{"compound": "diamond-cubic Ge", "system": "Oᵢ–Hᵢ center, at the measured lattice, charge +1, atom: O with 1 H at 0.98 Å and 2 Ge at 1.91 Å, part of the defect", "method": "PBEsol ΔSCF on r2SCAN geometries", "remark": "such values missed their lab check; one k-point can split like atoms by about 0.3 eV", "core-level O 1s binding-energy shift (relative to interstitial O at charge 0) [eV]": 2.63}
{"compound": "amorphous organosilicate dielectric (SiCOH) averaging 0.67 methyl groups per silicon atom (simulated as Si₂₇C₁₈O₄₅H₅₄)", "system": "reaction Si-CH3 + CH3OH → Si-OCH3 + CH4 of one molecule with one Si-CH3 bond, min. found across such bonds", "method": "rev-vdW-DF2 on r2SCAN+rVV10 geometries", "remark": "the same calculation in r2SCAN+rVV10 missed its lab check on reaction energies; the glass is a bond-switching model", "reaction energy (from the free gas and the empty glass, with the by-product removed to the gas, negative if favourable) [eV]": -1.35}